Calculated properties

1. Mo2SeTe3 (P21/m): HSEsol theoretical Eg 1.10 eV